Calculated properties

Formula & Symmetry & System & Method & Result \\
\hline
Ta2W3S9Se & R3m & neutral W vacancy (site 3 of 3), 45-atom cell & optB88-vdW & average DOS within approximately ±0.4 eV of the Fermi level 0.337 states/eV per atom \\
hexagonal TiCrC & P-62m, hexagonal & Ge-on-C substitution (Ge_C) (9-fold site), site fraction 1/9 & GGA-PBEsol & average DOS within approximately ±0.4 eV of the Fermi level 0.777 states/eV per atom; spin polarization near EF -9.90 %; net spin magnetization integrated over the cell 5.43 μ_B; maximum spin magnetic moment on a single atom 0.670 μ_B \\
orthorhombic Nb3C & Pmmn, orthorhombic & - & GGA-PBEsol & average DOS within approximately ±0.4 eV of the Fermi level 0.573 states/eV per atom \\
trigonal FeCo2Ni & P3m1, trigonal & - & r²SCAN & average DOS within approximately ±0.4 eV of the Fermi level 0.781 states/eV per atom; spin polarization near EF -66.38 %; maximum spin magnetic moment on a single atom 2.816 μ_B \\
TiSi4TaC6 & P3m1 & - & HSE & average DOS within approximately ±0.4 eV of the Fermi level 0.138 states/eV per atom \\
hexagonal Zr6AlAs2 & P-62m, hexagonal & - & r²SCAN & average DOS within approximately ±0.4 eV of the Fermi level 0.445 states/eV per atom; G_Hill 67.56 GPa; Young's modulus (Voigt–Reuss–Hill average) 171.5 GPa; elastic stiffness c11 219.7 GPa; elastic stiffness c12 89.53 GPa; elastic stiffness c13 82.33 GPa \\
Mn2FeCo & Pmm2 & Re substituting for Mn (next to 2 Co, 4 Fe and 6 Mn), 1 in 16 & GAM & average DOS within approximately ±0.4 eV of the Fermi level 1.310 states/eV per atom \\
WRu2Zn & Fm-3m & neutral Zn vacancy, 32-atom cell & HSE12s & average DOS within approximately ±0.4 eV of the Fermi level 0.223 states/eV per atom \\
trigonal Y3RhGa3Si2 & P31m, trigonal & neutral native Y interstitial (Y_i), 27-site supercell & HSE & average DOS within approximately ±0.4 eV of the Fermi level 0.287 states/eV per atom \\
tetragonal Sr2Mg5Si3 & P4mm, tetragonal & neutral Si on the Mg site (Si_Mg) (8-fold site), 30-site supercell & optB88-vdW & average DOS within approximately ±0.4 eV of the Fermi level 0.219 states/eV per atom \\
Co4Ag5Cu3 & P3m1 & Fe substituting for Cu (site 3 of 3), 11.1% Fe & r²SCAN & average DOS within approximately ±0.4 eV of the Fermi level 0.542 states/eV per atom; spin polarization near EF -51.12 %; net spin magnetization integrated over the cell 25.59 μ_B; maximum spin magnetic moment on a single atom 3.108 μ_B \\
YPt2Si & Pnma & Ge substituting for Si, 1 in 8 & HSE & average DOS within approximately ±0.4 eV of the Fermi level 0.290 states/eV per atom \\